DFT results

According to r²SCAN+rVV10 on a learned potential's paths, Te migration by the vacancy mechanism in BiSbTe3 (P2/m) (charge: -2, path: the easiest) has a migration energy of 1.16 eV.
According to hybrid DFT (HSE06), the (110) surface of Sr3ZnCoO6 (C2/c, monoclinic) (top layer Sr, then O, from the bulk band edges) has an ionization potential of 5.00 eV.